Simulation summary

| Compound | Symmetry | Functional | Enthalpy of formation [eV per atom] |
|---|---|---|---|
| Fe₅Ir | Amm2 | PET-OMat-S (machine-learned potential) | 0.0 |